Calculated properties

Mg2AlB6 (space group R-3m, no. 166)
functional: DFT-HSE06
N(E) within ~0.4 eV of EF: 0.124 states/eV per atom